compound, case, method, remark, reaction energy (from the separated reactants to the separated products) [eV]
a-InGaZnO4 with a surface OH coverage of 6.9 per nm², "reaction [C6H6N]* + HfCl4 → Cl* + [C6H6N]HfCl3 at a full inhibitor layer of aniline (bound by aniline + OH* → C6H6N* + H2O; 4.3 per nm²), less one molecule per cell,, surface cell area 1.16 nm²", r²SCAN+rVV10, not checked against measurements; one patch of a glass that a learned potential made; the separated products may be too high; the slab has a lower form, 0.51